We ran PBEsol ΔSCF on r2SCAN+rVV10 geometries on a surface Ti atom (bonded to 5 N, and to C of the adsorbate; level with the adsorbate-free surface's top heavy atom; one of 2 alike) beside intact adsorbed thiophene on bare TiN(100) (coverage 0.86 per nm²) (remark: its lab check passed, but had no case like this) and found that its ΔEB(Ti 2p3/2) relative to the substrate line is 0.17 eV.